Computed values

polar orthorhombic hafnium(IV) oxide [Pca21], point defect Lu(Hf), charge 0, spin 1/2, about C1 symmetry, nucleus: Hf with 7 O at 2.09 to 2.22 Å, 2.12 Å from the atom with the most spin / DD-PBE0 on HSE06 geometries (remark: a lower, rearranged state exists; the defect's images may have set the spin's place; the electron may be partly the host's own; the isotropic part lacks core polarization) / isotropic ¹⁷⁷Hf hyperfine coupling a: -14.6 MHz / axial ¹⁷⁷Hf hyperfine coupling b (A∥ = a + 2b): -0.45 MHz